DFT results

At the PBE level, yttrium tantalate (P-4m2) (lattice fixed to that of ScTaO4) shows a nearest-neighbor distance averaged over all atoms of 2.095 Å and a mean Y-site bond distance (CN = 4) of 2.165 Å.
According to PBEsol, MoWO6 (P4mm) (+1.2% isotropic strain within the (110) plane) (remark: doubtful: the cells may differ in a second way, such as a distortion that only some of them made, so their differences needn't come from the stated change) has a nearest-neighbor distance averaged over all atoms of 1.815 Å and a largest Mo–ligand distance in the first coordination shell of 1.931 Å.